compound	space group	system	theory	remark	result	experimental value
zinc gallium selenide	P-42m	-	DFT-HSE06	-	calculated band gap 2.15 eV	ZnGa2Se4 (phase not stated): band gap = 2.2 eV (298 K, approximate)
SnCdLi2S4	I-42m	(001) plane strained biaxially by +3%, remaining dimensions unchanged	DFT-PBEsol	-	static dielectric constant 8.8	-
chalcopyrite zinc silicon phosphide	I-42d	(100) in-plane biaxial strain of +2%	DD-r2SCANH	-	calculated smallest direct gap 2.119 eV	unstrained ZnSiP2 (I-42d): smallest direct gap = 2.96 eV (300 K, electroreflectance)
ZnSc2SnN4	I-4	on the lattice of ZnAl2SnN4	AM05	-	calculated band gap 2.55 eV	-
SnTi2Sr3O9	P-3m1	-	HISS	-	calculated band gap 4.96 eV	-
SnMg3S4	P4/mmm	-	DFT-r2SCAN	-	volume 19.7 Å³ per atom	-
Al2Ga2InAs5	R3m	-	DFT-r2SCAN	-	hole mass (harmonic mean over directions) 0.197 m_e	-
half-Heusler titanium cobalt antimonide	F-43m	(001) in-plane biaxial strain of -0.75%	DFT-r2SCAN	-	calculated band gap 1.21 eV	-
Sc2Co3Ga	R-3m	at 2.5 GPa	DFT-r2SCAN	-	lowest optical phonon at the zone centre (negative if imaginary) 93.23 cm⁻¹	-
NiRuCa2Ge2	P-4m2	-	PET-OMat-S (machine-learned potential)	-	formation energy -0.52 eV per atom	-
ScInN2	Pmmn	-	mBJ	-	hole mass (harmonic mean over directions) 0.658 m_e	-
Ba2AlTaO6	Fm-3m	-	DFT-HSE06	doubtful	hole mass (harmonic mean over directions) 1.184 m_e	-
BaSiClF5	I4mm	-	AM05	-	formation energy -3.18 eV per atom	-
SnZrHf2Se8	P3m1	applied [11-20]–[0001] shear of +3.6%	r2SCAN+D3(BJ)-ATM	-	energy relative to the unstrained cell 0.918 meV/atom; shear stress 0.313 GPa	-
IrCdRbH6	F-43m	-	N12	-	electron effective mass 0.99 electron masses	-
lithium hexafluorotitanate	P-31m	-	DFT-r2SCAN	without LO-TO splitting	highest zone-center phonon 605 cm⁻¹	-
Zn2HgMgTe4	P-4m2	-	DFT-PBEsol	-	formation energy -0.43 eV per atom	-
In4ScLuS8	C2/m	(010) in-plane biaxial strain of -3%	DFT-PBEsol	-	volume 22.9 Å³ per atom	-
Al3InAsSb3	Cm	at 2 GPa	r2SCAN+D3(BJ)	-	volume 27.6 Å³ per atom	-
Au4Tl2KRbTe4	C2/m	-	optB88-vdW	doubtful: it includes the strain energy of another functional's geometry	formation energy -0.43 eV per atom	-
h-boron nitride	P6_3/mmc	applied [11-20]–[1-100] shear of +1.5%	rVV10	-	energy relative to the unstrained cell 2.157 meV/atom; shear stress 5.082 GPa	-
ZnPtBa	P6_3/mmc	under uniaxial strain of +2% in the [11-20] direction	DFT-PBEsol	-	volume 25.2 Å³ per atom	-
PbAg2SrS4	I-42m	-	DFT-r2SCAN	-	lattice constant a 6.978 Å; lattice constant c 7.803 Å; density 5.584 g/cm³; mean distance to the nearest neighbour 2.608 Å; shortest distance from S to its first shell of neighbours 2.486 Å; longest distance from S to its first shell of neighbours 2.486 Å	-
Ti2LaBaO6	P4/mmm	-	MACE-MPA-0 (machine-learned potential)	-	shear modulus (Hill average) 89.32 GPa; Young's modulus (Hill average) 229.4 GPa; elastic constant C11 291.8 GPa; elastic constant C12 122.7 GPa; elastic constant C13 115.0 GPa; elastic constant C33 304.5 GPa	-